DFT results

Compound; Symmetry; Theory; E_coh (DMC) [eV atom⁻¹]
YSc3O6; P21/m, monoclinic; diffusion Monte Carlo on cohesion (with LDA's fixed nodes); 7.12